crystal	case	theory	remark	harmonic wavenumber [cm⁻¹]
amorphous SiO2 with 4.1 OH per nm²	band of the O-H stretch of weakly hydrogen-bonded OH bonded to Hf and Si (one mode per cell) at the reacting site after the step O-H* + O-Hf(OMe)3* → (O)2Hf(OMe)2* + MeOH (earlier: Hf(OMe)4 monomer binds at O-H and loses OMe as MeOH), 1.5 nm² cell	DFT-PBEsol	such values missed their lab check in r2SCAN+rVV10; one small patch, and a learned potential made the glass; the product may have lower forms	3553